With PET-OMat-S (machine-learned potential), we obtain for SbFe3O6 in R3 (remark: without LO-TO splitting) an ω_max(Γ) of 613 cm⁻¹.